Computed values

Cu3In2GaO6 (C2/m) by r²SCAN+U → total magnetic moment per atom 0.00 Bohr magnetons per atom
monoclinic CaPtO$_2$ (C2/m, #12) by r²SCAN → total magnetic moment per atom 0.00 Bohr magnetons per atom
Cr3MoO6 (R3) by r²SCAN → total magnetic moment per atom 0.00 Bohr magnetons per atom
rock-salt CoO (Fm-3m) by r²SCAN → total magnetic moment per atom 0.00 Bohr magnetons per atom